DFT results

Formula  Symmetry  Case  Functional  Magnesium uptake in atoms per formula unit
TiSe2  R-3m, rhombohedral  element: Mg  the filling of voids (a learned potential's choice of filling)  1